Calculated properties

gaseous Cu(acac)(C2H4), acac: acetylacetonato | PBE0-D3(BJ) | dipole moment μ: 0.21 D | E_HOMO: -6.43 eV | computed ΔE_HOMO-LUMO: 5.51 eV | zero-point energy (ZPE): 437.9 kJ mol⁻¹ | standard molar entropy at 298 K: 447 J/(mol K) | harmonic frequency of the strongest IR band: 1653 1/cm
gaseous SiH2 | PBE0-D3(BJ) | dipole moment μ: 0.16 D | E_HOMO: -6.89 eV | computed ΔE_HOMO-LUMO: 3.77 eV | zero-point energy (ZPE): 30.5 kJ mol⁻¹ | standard molar entropy at 298 K: 208 J/(mol K) | harmonic frequency of the strongest IR band: 2042 1/cm